NiAuAgIn2 [P3m1], -1% uniaxial strain along [11-20]
functional: r2SCAN
density of states within about 0.2 eV of the Fermi level: 0.457 states/eV per atom
energy relative to the unstrained cell: 0.253 meV/atom
uniaxial stress, positive in tension: -0.323 GPa

Ta5W2 [C2/m], -1.5% biaxial strain in the (001) plane, other dimensions held
functional: r2SCAN
density of states within about 0.2 eV of the Fermi level: 0.851 states/eV per atom
energy relative to the unstrained cell: 13.15 meV/atom
mean in-plane stress, positive in tension: -8.361 GPa

WMo [Cmm2], +3% biaxial strain in the (001) plane, other dimensions held
functional: PBEsol
density of states within about 0.2 eV of the Fermi level: 0.583 states/eV per atom
energy relative to the unstrained cell: 54.48 meV/atom
mean in-plane stress, positive in tension: 17.72 GPa

VPt [P4/nmm]
functional: AM05
density of states within about 0.2 eV of the Fermi level: 0.837 states/eV per atom
mean Fermi velocity: 3.465 10⁵ m/s

Zr2Fe3Ni [R-3m]
functional: r2SCAN
remark: not the ground state
density of states within about 0.2 eV of the Fermi level: 1.096 states/eV per atom
spin polarisation near the Fermi level: -40.31 %
largest spin moment on one atom: 2.500 μB

AgI4 [C2/m]
functional: LDA
remark: doubtful: the average over energy may be far from the value at the Fermi level itself, and can even change the other way
density of states within about 0.2 eV of the Fermi level: 0.559 states/eV per atom

rock salt scandium(III) nitride [Fm-3m], +1% biaxial strain in the (001) plane
functional: LDA
density of states within about 0.2 eV of the Fermi level: 0.033 states/eV per atom
energy relative to the unstrained cell: 3.150 meV/atom
mean in-plane stress, positive in tension: 4.893 GPa

Sc2Rh4CdAl [P4/mmm]
functional: rev-vdW-DF2
density of states within about 0.2 eV of the Fermi level: 0.335 states/eV per atom

Ge5Si4C [Imm2], at 2.5 GPa
functional: PBEsol
density of states within about 0.2 eV of the Fermi level: 0.088 states/eV per atom

Pu2Fe [P-62m]
functional: rVV10
remark: doubtful
density of states within about 0.2 eV of the Fermi level: 3.211 states/eV per atom
spin polarisation near the Fermi level: 70.34 %
largest spin moment on one atom: 4.804 μB

WPt3 [P4/mmm], on the lattice of WNi3
functional: PBEsol+SOC
density of states within about 0.2 eV of the Fermi level: 0.547 states/eV per atom

SnGe3Pb6 [I-4m2], +1.5% biaxial strain in the (001) plane
functional: BLYP
density of states within about 0.2 eV of the Fermi level: 0.239 states/eV per atom

Sr2Ni6Sn [C2/m]
functional: MGGAC
density of states within about 0.2 eV of the Fermi level: 0.801 states/eV per atom

SnMoSSe3 [Pm]
functional: MS-PBEl
remark: doubtful: the average over energy may be far from the value at the Fermi level itself, and can even change the other way
density of states within about 0.2 eV of the Fermi level: 0.320 states/eV per atom

Zr3Ni [Pm-3n]
functional: HSE06
density of states within about 0.2 eV of the Fermi level: 0.847 states/eV per atom

Ga3AlN2As2 [Pm], -2% biaxial strain in the (001) plane
functional: r2SCAN
density of states within about 0.2 eV of the Fermi level: 0.032 states/eV per atom
energy relative to the unstrained cell: 8.901 meV/atom
mean in-plane stress, positive in tension: -4.369 GPa

SbTeSe3 [P21/m], at 6 GPa
functional: r2SCAN
density of states within about 0.2 eV of the Fermi level: 0.149 states/eV per atom

Pt4MgGa5 [Cm], +2% uniaxial strain along [001], other dimensions held
functional: HSEsol
density of states within about 0.2 eV of the Fermi level: 0.218 states/eV per atom
energy relative to the unstrained cell: 4.421 meV/atom
uniaxial stress, positive in tension: 4.219 GPa

FePdS2 [P-6m2]
functional: LDA
density of states within about 0.2 eV of the Fermi level: 0.819 states/eV per atom
mean Fermi velocity: 2.906 10⁵ m/s
largest spin moment on one atom: 0.000 μB

BaPd2As2 [P4/mmm], at 3 GPa
functional: optPBE-vdW
density of states within about 0.2 eV of the Fermi level: 0.426 states/eV per atom
enthalpy relative to the I4/mmm structure: 6.30 meV/atom

titanium tritelluride [P4/mmm]
functional: BLYP
density of states within about 0.2 eV of the Fermi level: 0.799 states/eV per atom
mean Fermi velocity: 5.058 10⁵ m/s
spin polarisation near the Fermi level: 53.51 %
largest spin moment on one atom: 1.595 μB

RhPtNiGa [F-43m], +0.75% biaxial strain in the (110) plane
functional: LDA
density of states within about 0.2 eV of the Fermi level: 1.212 states/eV per atom
mean Fermi velocity: 1.889 10⁵ m/s
spin polarisation near the Fermi level: -48.86 %
largest spin moment on one atom: 0.482 μB
magnetocrystalline anisotropy (positive for an easy axis): 0.007 meV/atom
magnetocrystalline anisotropy per volume (positive for an easy axis): 0.091 MJ/m³

Ba2IrO4 [I4/mmm], +2% biaxial strain in the (001) plane
functional: HSE06
density of states within about 0.2 eV of the Fermi level: 0.435 states/eV per atom
energy relative to the unstrained cell: 11.04 meV/atom
mean in-plane stress, positive in tension: 5.387 GPa

NiIr2Se4 [C2/m], -0.8% uniaxial strain along [001]
functional: EV93
density of states within about 0.2 eV of the Fermi level: 0.761 states/eV per atom

Sr3C [Cmme], at 1 GPa
functional: r2SCAN
density of states within about 0.2 eV of the Fermi level: 0.984 states/eV per atom

Sn2Si4GeC [Pm]
functional: mBEEF
density of states within about 0.2 eV of the Fermi level: 0.070 states/eV per atom

MnFe2 [Fmmm], +1.6% biaxial strain in the (001) plane, other dimensions held
functional: r2SCAN
density of states within about 0.2 eV of the Fermi level: 0.768 states/eV per atom
mean Fermi velocity: 3.619 10⁵ m/s
spin polarisation near the Fermi level: 44.83 %
largest spin moment on one atom: 2.480 μB

MgLa2 [I4/mmm]
functional: r2SCAN
density of states within about 0.2 eV of the Fermi level: 1.187 states/eV per atom
mean Fermi velocity: 3.379 10⁵ m/s

Mo4RhPt [F-43m]
functional: r2SCAN
density of states within about 0.2 eV of the Fermi level: 0.791 states/eV per atom

Ni2AuIn [P4/mmm]
functional: TASK
density of states within about 0.2 eV of the Fermi level: 0.264 states/eV per atom
mean Fermi velocity: 4.678 10⁵ m/s

TaW7 [Immm]
functional: PBEsol
density of states within about 0.2 eV of the Fermi level: 0.371 states/eV per atom
shear modulus (Hill average): 150.5 GPa
Young's modulus (Hill average): 388.3 GPa
Poisson's ratio (Hill average): 0.291
longitudinal speed of sound in a polycrystal: 5.155 km/s
transverse speed of sound in a polycrystal: 2.801 km/s

ThCr2Si2-type BaRh2As2, +2% uniaxial strain along [001], other dimensions held
functional: LDA
density of states within about 0.2 eV of the Fermi level: 0.713 states/eV per atom